Calculated properties

| Compound | Case | Method | Remark | Result |
|---|---|---|---|---|
| Sn-N bond-breaking reaction in wet etching of an oxidized tin nitride surface (modeled as the cluster Sn(OH)3-NHSn(OH)3) by aqueous HF2⁻ | 3 extra explicit H2O, [etchant] = 1 M, incoming ligand coordinates to the metal first | ωB97M-V/C-PCM//B3LYP-D4 | this method missed its lab check; the metal has fewer neighbors than in many solids, so may react far more easily than its film; the metal may hold too few waters; ωB97M-V's barriers on metals are below measured ones; forms with a further bridge, which can be much lower, were left out | largest free energy barrier at 25 °C measured from the reactants or any preceding minimum 65.6 kJ mol⁻¹; log10 of the Eyring rate constant per bond (s⁻¹) at 25 °C and 1 M etchant 1.3 |
| the aqueous cleavage of the In-O bond of InF2(H2O)-OIn(OH)2(H2O) (a cluster model of In2O3) by HF with H3O⁺ | 3 further explicit waters, etchant at 1 mol/L, its parts already together, a path on which the metal first binds the new group | PBE0-D3(BJ)/SMD//B3LYP-D4 | this method missed its lab check; rough, as its top isn't a saddle; the metal has fewer neighbors than in many solids, so may react far more easily than its film; the metal may hold too few waters; ωB97M-V's barriers on metals are below measured ones; forms with a further bridge, which can be much lower, were left out | largest free energy barrier at 25 °C measured from the reactants or any preceding minimum 47.9 kJ mol⁻¹; log10 of the Eyring rate constant per bond (s⁻¹) at 25 °C and 1 M preassociated etchant 4.4 |
| HCl-mediated Si–N bond cleavage in the Si(NH2)2F-NHSiH3 cluster model of SiN_x in water | associative alternative to the most favorable pathway found, 1 M etchant as a preformed complex, 3 added explicit waters | ωB97M-V/C-PCM//B3LYP-D4 | this method missed its lab check; ωB97M-V's Si-N barriers are far below those from measured etch rates | largest free energy barrier at 25 °C measured from the reactants or any preceding minimum 113.9 kJ mol⁻¹ |
| aqueous cleavage of the Si-H bond of Si(SiH3)3-H (a cluster model of silicon) by HF with HCl | adduct-free direct pathway, 1 M etchant as a preformed complex, 3 added explicit waters | LC-ωPBE-D3(BJ)/SMD//B3LYP-D4 | this method missed its lab check | largest free energy barrier at 25 °C measured from the reactants or any preceding minimum 99.7 kJ mol⁻¹; log10 of the Eyring rate constant per bond (s⁻¹) at 25 °C and 1 M preassociated etchant -4.7 |
| the aqueous cleavage of the Hf-O bond of Hf(OH)3-OY(OH)2(H2O) (a cluster model of doped or mixed HfO2) by OH⁻ | 3 further explicit waters, etchant at 1 mol/L, hydrolysis | r2SCAN-D4/SMD//B3LYP-D4 | this method missed its lab check; the metal has fewer neighbors than in many solids, so may react far more easily than its film; the metal may hold too few waters; ωB97M-V's barriers on metals are below measured ones; forms with a further bridge, which can be much lower, were left out | largest free energy barrier at 25 °C measured from the reactants or any preceding minimum 56.1 kJ mol⁻¹; log10 of the Eyring rate constant per bond (s⁻¹) at 25 °C and 1 M etchant 3.0 |
| NH3-assisted hydrolysis of the B-O bond in B(OH)2-OSi(OH)3 (a borosilicate glass cluster model) in aqueous solution | extra explicit waters: 3, etchant: 1 M, mechanism: associative | PBE0-D3(BJ)/SMD//B3LYP-D4 | this method missed its lab check | largest free energy barrier at 25 °C measured from the reactants or any preceding minimum 38.7 kJ mol⁻¹; log10 of the Eyring rate constant per bond (s⁻¹) at 25 °C and 1 M etchant 6.0 |
| the aqueous cleavage of the Si-N bond of Si(NH2)3-N(CH3)SiH3 (a cluster model of SiCN) by acid hydrolysis with H3O⁺ | 3 further explicit waters, etchant at 1 mol/L, an alternative to the lowest path found, associative path | ωB97M-V/SMD//B3LYP-D4 | this method missed its lab check; ωB97M-V's Si-N barriers are far below those from measured etch rates | largest free energy barrier at 25 °C measured from the reactants or any preceding minimum 72.5 kJ mol⁻¹ |
| the aqueous cleavage of the Si-O bond of Si(OH)2-O in the ring Si(OH)2O(Si(OH)2O)3 (a cluster model of SiO2) by water (helped by H3PO4) | 3 further explicit waters, etchant at 1 mol/L, associative path | ωB97M-V/C-PCM//B3LYP-D4 | this method missed its lab check | largest free energy barrier at 25 °C measured from the reactants or any preceding minimum 80.8 kJ mol⁻¹; log10 of the Eyring rate constant per bond (s⁻¹) at 25 °C and 1 M etchant -1.4 |
| the aqueous cleavage of the Si-N bond of SiH-NH at a corner of the cage Si4(NH)6, whose other corners bear H (a cluster model of silicon nitride) by HF2⁻ | 3 further explicit waters, etchant at 1 mol/L, an alternative to the lowest path found, associative path | ωB97M-V/SMD//B3LYP-D4 | this method missed its lab check; ωB97M-V's Si-N barriers are far below those from measured etch rates | largest free energy barrier at 25 °C measured from the reactants or any preceding minimum 46.1 kJ mol⁻¹ |
| F⁻ attack on a Si(OH)3-NHCH3 cluster representing SiCN with Si–N bond rupture in aqueous medium | extra explicit waters: 3, etchant: 1 M, mechanism: associative, path: alternative to the lowest found | DLPNO-CCSD(T)/CBS//B3LYP-D4 plus ωB97M-V/SMD solvation | this method missed its lab check; ωB97M-V's Si-N barriers are far below those from measured etch rates | largest free energy barrier at 25 °C measured from the reactants or any preceding minimum 57.9 kJ mol⁻¹ |
| Si–C bond-breaking reaction of Si(OH)3-CH2SiH3 (a cluster modeling SiC or SiCO) with HF2⁻ in water | extra explicit waters: 4, etchant: 1 M, mechanism: associative | PBE0-D3(BJ)/SMD//B3LYP-D4 | this method missed its lab check | largest free energy barrier at 25 °C measured from the reactants or any preceding minimum 135.2 kJ mol⁻¹; log10 of the Eyring rate constant per bond (s⁻¹) at 25 °C and 1 M etchant -10.9 |
| HCl attack on a GeCl3-OGeH3 cluster representing GeO2 with Ge–O bond rupture in aqueous medium | associative alternative to the most favorable pathway found, 1 M etchant as a preformed complex, 3 added explicit waters | ωB97M-V/SMD//B3LYP-D4 | this method missed its lab check | largest free energy barrier at 25 °C measured from the reactants or any preceding minimum 54.6 kJ mol⁻¹ |
| HF attack on a SiH2(GeH3)-GeH3 cluster representing SiGe with Si–Ge bond rupture in aqueous medium | extra explicit waters: 3, etchant: 1 M, mechanism: associative | ωB97M-V/SMD//B3LYP-D4 | this method missed its lab check; ωB97M-V's barriers for Ge and SiGe are far above those from measured etch rates | largest free energy barrier at 25 °C measured from the reactants or any preceding minimum 91.3 kJ mol⁻¹; log10 of the Eyring rate constant per bond (s⁻¹) at 25 °C and 1 M etchant -3.2; log k_2 (Eyring, per bond, k_2 in M⁻¹ s⁻¹, 25 °C, infinite dilution) -3.2 |
| aqueous cleavage of the B-N bond of B(NH2)(OH)-NHB(NH2)2 (a cluster model of boron nitride) by HF2⁻ | extra explicit waters: 3, etchant: 1 M, mechanism: associative | r2SCAN-D4/SMD//B3LYP-D4 | this method missed its lab check | largest free energy barrier at 25 °C measured from the reactants or any preceding minimum 43.7 kJ mol⁻¹; log10 of the Eyring rate constant per bond (s⁻¹) at 25 °C and 1 M etchant 5.1 |
| aqueous cleavage of the Si-N bond of Si(OH)3-NH2 (a cluster model of silicon nitride) by NH2OH (by its O) | extra explicit waters: 3, etchant: 1 M, mechanism: associative | LC-ωPBE-D3(BJ)/SMD//B3LYP-D4 | this method missed its lab check; ωB97M-V's Si-N barriers are far below those from measured etch rates | largest free energy barrier at 25 °C measured from the reactants or any preceding minimum 50.9 kJ mol⁻¹; log10 of the Eyring rate constant per bond (s⁻¹) at 25 °C and 1 M etchant 3.9 |
| oxidation reaction between aqueous ethaneperoxoic acid and the germanium-silicon bond of Ge(OSiH3)2(SiH3)-SiH3 (cluster representation of SiGe with its native oxide on top) | reactants plus 3 explicit H2O, etchant conc. 1 M, multistep oxidative route | PBE0-D3(BJ)/SMD//B3LYP-D4 | this method missed its lab check; ωB97M-V's barriers for Ge and SiGe are far above those from measured etch rates | largest free energy barrier at 25 °C measured from the reactants or any preceding minimum 77.6 kJ mol⁻¹; log10 of the Eyring rate constant per bond (s⁻¹) at 25 °C and 1 M etchant -0.8 |